MACE-MPA-0 (machine-learned potential) predicts that Re on the Fe site in tetragonal FeSi2 (1 in every 8 substituted) has a ΔE_sub of 1.12 eV.
DFT (LDA) gives In on the Zn site (next to 4 Te) in monoclinic Cd2Zn2STe3 in Pm (1 in every 8 substituted) (remark: doubtful: it includes the strain energy of another functional's geometry) a ΔE_sub of 0.94 eV.
PET-OMAD-S (machine-learned potential) predicts that Cd on the In site in trigonal Mg6PtIn2 in P31m (1 in every 12 substituted) has a ΔE_sub of 0.09 eV.
OFR2 gives Nb on the Zr site in hexagonal HfZrAsP in P6_3mc (1 in every 8 substituted) (remark: doubtful: it includes the strain energy of another functional's geometry) a ΔE_sub of 1.39 eV.
r²SCAN+D3(BJ)-ATM predicts that F on the O site (2-fold site) in monoclinic WInO4 in P2_1/c (1 in every 16 substituted) (remark: doubtful: it includes the strain energy of another functional's geometry) has a ΔE_sub of 0.59 eV.
MS-PBEl predicts that N substituting for O (next to 2 In and 1 Ir) in IrInO4 in P21/c (1 in 16) (remark: doubtful: it includes the strain energy of another functional's geometry) has a ΔE_sub of 3.53 eV.
r²SCAN+rVV10 gives Ag on the Zn site (site 1 of 3) in tetragonal Ca2PdZn4Si3 in P-4m2 (1 in every 12 substituted) a ΔE_sub of 0.31 eV.
HSE06+D3(BJ) predicts that B on the Ge site in orthorhombic CuGeO3 (1 in every 8 substituted) (remark: not the ground state; doubtful: it includes the strain energy of another functional's geometry) has a ΔE_sub of 0.68 eV.
DFT-PBEsol predicts that Zn on the Cd site (site 1 of 5) in monoclinic Cd5HgS3Se3 in Cm (1 in every 15 substituted) has a ΔE_sub of -0.27 eV.
r²SCAN+D3(BJ) predicts that Si on the Ge site in tetragonal YPdZnGe2 in I-4m2 (1 in every 10 substituted) has a ΔE_sub of -0.26 eV.
PET-OMAD-S (machine-learned potential) gives Ti on the Ta site in tetragonal TaRhNiZn in I-4m2 (1 in every 8 substituted) a ΔE_sub of -0.68 eV.
DFT-PBEsol gives Br substituting for Cl (next to 1 Na and 1 Sc) in NaScIn2Cl6 in R3 (1 in 18) a ΔE_sub of 0.37 eV.
PET-OMat-S (machine-learned potential) gives Ge on the Sb site (site 1 of 3) in tetragonal Ga4AlSb5 in I-4m2 (1 in every 15 substituted) a ΔE_sub of 0.44 eV.
SCAN+rVV10 predicts that Y on the Ti site in tetragonal Ti2Ag in I4/mmm (1 in every 18 substituted) (remark: doubtful: it includes the strain energy of another functional's geometry) has a ΔE_sub of 0.84 eV.
r²SCAN+rVV10 predicts that W on the Cr site in tetragonal CrAl3 in I4/mmm (1 in every 8 substituted) has a ΔE_sub of 0.30 eV.
DFT-HSE06 predicts that Br on the B site in α-MoB2 (1 in every 16 substituted) has a ΔE_sub of 6.29 eV.
MACE-MPA-0 (machine-learned potential) gives Hg on the Cu site in orthorhombic K4Cu2SbBi in Amm2 (1 in every 8 substituted) a ΔE_sub of -0.23 eV.
rVV10 gives As substituting for S (site 4 of 4) in Ta2WMoS8 in Imm2 (1 in 16) a ΔE_sub of 1.96 eV.
PET-MAD-S 1.6 (machine-learned potential) predicts that Zn on the Pd site (site 3 of 4) in tetragonal Ti2Pd9Ge in P4/mmm (1 in every 36 substituted) has a ΔE_sub of 0.25 eV.
DFT-PBEsol predicts that As on the Si site (site 2 of 2) in triclinic Pt10GeSi4 in P-1 (1 in every 8 substituted) has a ΔE_sub of 1.75 eV.
DFT-r2SCAN predicts that Te on the Si site in CdSiP2 chalcopyrite (1 in every 10 substituted) has a ΔE_sub of 3.39 eV.
DFT-PBEsol predicts that Br on the Te site (next to 3 Ag and 3 Sb) in rhombohedral Ag4GeSb3Te8 in R-3m (1 in every 16 substituted) has a ΔE_sub of -0.26 eV.
DFT-HSE06 gives Y on the vanadium site (5-fold site) in triclinic V2O5 in P-1 (1 in every 8 substituted) (remark: doubtful: it includes the strain energy of another functional's geometry) a ΔE_sub of 1.60 eV.
SCAN+rVV10 gives Ni on the Pt site in a sheet of PtPdTe3S (1 in every 4 substituted) a ΔE_sub of 0.81 eV.